{"formula": "InSc3S6", "sg": "#141", "case": "metal: Al, role: anode", "xc": "r²SCAN+rVV10", "mean voltage with Al down to 0.05 V [V]": 0.34, "capacity for Al down to 0.05 V [mAh/g]": 243, "change of volume with Al down to 0.05 V [%]": 0.00}